First-principles data

Calculations on Mg7GeMo16O56 (No. 1) with HSE06 yield a calculated band gap with spin-orbit coupling of 3.35 eV, a density of 3.36 g/cm³ and an energy above competing phases of 28 meV/atom.